Simulation summary

According to r2SCAN, SrCuZn2Ga (Imm2) has a density of states within about 0.2 eV of the Fermi level of 0.472 states/eV per atom, a Drude plasma energy (mean over directions) of 5.766 eV and a resistivity times mean free path, ρλ (mean over directions) of 11.58 10⁻¹⁶ Ω m².

At the PBEsol level, BaPdO3 (C2/m) shows a lowest optical phonon at the zone centre (negative if imaginary) of 54.49 cm⁻¹, a mean electronic relative permittivity of 5.813 and a long-wavelength refractive index (mean over directions) of 2.411.

At the PBEsol level, Pb3Sn3S2Se4 (P-3m1) (remark: without LO-TO splitting) shows a highest zone-center phonon of 225 cm-1.

According to SevenNet-0 (machine-learned potential), CrB-type YGe (+1.2% [010]/[100] shear strain) has a lowest optical phonon at the zone centre (negative if imaginary) of 72.57 cm⁻¹.